First-principles data

| Crystal | Space group | System | Theory | Remark | Eb of interstitial I to the vacancy (no ZPE, Eb > 0 for attraction) [eV] | Binding energy Eb between the vacancy and the I interstitial (zero-point vibrations included, positive if binding is favourable) [eV] |
|---|---|---|---|---|---|---|
| cubic Ni3Si | Pm-3m | bound I–vacancy pair, with the vacancy on the Si site,, I in 12-fold Ni coordination | r2SCAN | not checked against measurements; the lowest interstitial has a host atom off its site, which may take a high barrier to reach; the whole cell distorts with the interstitial, so it may depend much on the cell's size; the small cell strains the interstitial, raising its energy | 6.95 | 6.95 |